First-principles data

SiO2 on (001) silicon, Si dangling bond (backed by three Si, a centre of the Pb family) near the interface, 0.9 Å into the Si from interface 1, total charge 0, reaction: Si-H + H2O → Si-OH + H2 | HSE06 + transition-state theory with a kT/h prefactor (remark: one path at one site in one model; the reactants have a lower arrangement; not checked against measurements) | log10 kf (kf in s⁻¹, ZPE-corrected) at 125 °C -2.3 | log10 kf (kf in s⁻¹, ZPE-corrected) at 400 °C 4.2
normal Si–N bond at the polar-face nitrided SiO2/4H-SiC interfaces, 1.6 Å into the amorphous SiO2 from interface 1, the Si face, (0001), of 4H-SiC against nitrided SiO2, total charge 0, reaction: Si-N + H2O → Si-OH + H-N | r2SCAN + transition-state theory with a kT/h prefactor (remark: one path at one site in one model; may include a change elsewhere in the stack; not checked against measurements) | log10 kf (kf in s⁻¹, ZPE-corrected) at 125 °C -2.2 | log10 kf (kf in s⁻¹, ZPE-corrected) at 400 °C 4.2 | log10 kr (s⁻¹, ZPE-corrected, T = 125 °C) 2.2 | log10 kr (s⁻¹, ZPE-corrected, T = 400 °C) 6.8
Ge dangling bond backed by two Si and one Ge near the interface of SiO2 on relaxed Si0.75Ge0.25(001), 0.9 Å into the Si0.75Ge0.25 from interface 1, total charge 0, reaction: Ge• + HF → Ge-F + H | HISS + transition-state theory with a kT/h prefactor (remark: one path at one site in one model; the released atom ends up bonded, not free; not checked against measurements) | log10 kf (kf in s⁻¹, ZPE-corrected) at 125 °C -4.1 | log10 kf (kf in s⁻¹, ZPE-corrected) at 400 °C 3.1
an O vacancy near the interface of HfO2/SiO2 on Si(110), 2.0 Å into the amorphous SiO2 from interface 3, the second interface of SiO2 with HfO2, total charge +1, reaction: H in the O vacancy → the vacancy + H on a nearby anion | HISS + transition-state theory with a kT/h prefactor (remark: one path at one site in one model; not checked against measurements) | log10 kf (kf in s⁻¹, ZPE-corrected) at 125 °C -24.0 | log10 kf (kf in s⁻¹, ZPE-corrected) at 400 °C -8.7
an O vacancy near the interface of HfO2 on Si(001), 2.7 Å into the amorphous HfO2 from interface 1, the upper (001) face of Si against HfO2, total charge +1, reaction: H in the O vacancy → the vacancy + H on a nearby anion | HSE06 + transition-state theory with a kT/h prefactor (remark: one path at one site in one model; not checked against measurements) | log10 kf (kf in s⁻¹, ZPE-corrected) at 125 °C -20.5 | log10 kf (kf in s⁻¹, ZPE-corrected) at 400 °C -6.6 | log10 kr (s⁻¹, ZPE-corrected, T = 125 °C) 3.0 | log10 kr (s⁻¹, ZPE-corrected, T = 400 °C) 7.3
an O vacancy near the interface of SiO2 on the polar faces of GaN, 1.1 Å into the amorphous SiO2 from interface 2, the N face, (000-1), of GaN against SiO2, total charge 0, reaction: Si-Si + HF → Si-F + H-Si | RPBE + transition-state theory with a kT/h prefactor (remark: one path at one site in one model; more than one step, with one saddle converged; not checked against measurements) | log10 kf (kf in s⁻¹, ZPE-corrected) at 125 °C -11.4 | log10 kf (kf in s⁻¹, ZPE-corrected) at 400 °C -1.2 | log10 kr (s⁻¹, ZPE-corrected, T = 125 °C) -5.4 | log10 kr (s⁻¹, ZPE-corrected, T = 400 °C) 2.3
regular Si-Si bond near the SiO2/relaxed Si0.5Ge0.5(001) interface, 0.7 Å into the Si0.5Ge0.5 from interface 2, total charge +1, reaction: Si-H-Si → Si-Si + H on a nearby anion | HSE06 + transition-state theory with a kT/h prefactor (remark: one path at one site in one model; not checked against measurements) | log10 kf (kf in s⁻¹, ZPE-corrected) at 125 °C -9.3 | log10 kf (kf in s⁻¹, ZPE-corrected) at 400 °C 0.0